{"compound": "F_i at the Al3Sc(111)/w-AlN(000-1) (N-terminated) commensurate interface", "system": "energetically preferred site, 1.16 nm² of interface per solute atom, 4:13 surface cells matched at 13.9°, mismatch strain of 3.2% and 3.2% taken up by AlN", "method": "DFT-r2SCAN", "remark": "an idealized interface, with no sites tried inside the AlN", "distance from the F solute to the nearest Al atom [Å]": 2.05, "distance from the F solute to the nearest N atom [Å]": 2.58, "Bader charge of solute F [e]": -1.05, "Voronoi atomic volume of segregated F [Å^3]": 12.2}